PET-OMat-S (machine-learned potential) predicts that Zr2NP (R-3m) has a formation energy of -1.48 eV/atom. SevenNet-l3i5 (machine-learned potential) predicts that platinum diphosphide (#15) has a shear modulus (Hill average) of 38.14 GPa, a Young's modulus (Hill average) of 100.9 GPa, a Poisson's ratio (Hill average) of 0.323, a longitudinal speed of sound in a polycrystal of 4.235 km/s, a transverse speed of sound in a polycrystal of 2.165 km/s and an elastic Debye temperature of 278.2 K. AM05 predicts that rocksalt zirconium carbide (#225) has a density of states within about 0.2 eV of the Fermi level of 0.155 states/eV per atom, a mean Fermi velocity of 5.576 10⁵ m/s, a Drude plasma energy (mean over directions) of 3.213 eV and a resistivity times mean free path, ρλ (mean over directions) of 30.48 10⁻¹⁶ Ω m². LAK predicts that CsRbSnF6 (#156) (remark: doubtful: it includes the strain energy of another functional's geometry) has a formation energy of -3.12 eV/atom. rSCAN predicts that nickel trialuminide (#166) (+1.5% biaxial strain in the (0001) plane, other dimensions held) has a density of states within about 0.2 eV of the Fermi level of 0.286 states/eV per atom. In experiments on unstrained Nb2O5 (B, C2/c), the refractive index is 2.64 (at 632.8 nm). r²SCAN predicts that niobium pentoxide (#55) (-0.5% uniaxial strain along [010]) has a lowest optical phonon at the zone centre (negative if imaginary) of 42.87 cm⁻¹, a mean electronic relative permittivity of 4.072 and a long-wavelength refractive index (mean over directions) of 2.018. GGA-PBE predicts that LaLuF6 (#10) has a lattice constant a of 4.485 Å, a density of 5.581 g/cm³ and a β of the conventional cell of 90.52 °. r²SCAN+SOC gives Hf2InC MAX phase (P63/mmc) (+2.4% uniaxial strain along [1-100]) a density of states within about 0.2 eV of the Fermi level of 0.236 states/eV per atom. GGA-PBE predicts that MgGeO2 (Cmc21) has a calculated band gap of 1.82 eV. HSEsol predicts that YSc2N3 (Immm) (+0.5% uniaxial strain along [100]) has a calculated smallest direct gap of 1.451 eV. AM05 gives a nanosheet of GaSbS3 an ionization energy of 5.79 eV. GGA-PBE predicts that TiMoN (R3m) has an elastic constant C13 of 161.7 GPa, an elastic constant C33 of 406.5 GPa, an elastic constant C44 of 17.49 GPa, a Drude plasma energy (mean over directions) of 4.175 eV, a Drude plasma energy (in the basal plane) of 4.232 eV and a Drude plasma energy (along c) of 4.058 eV.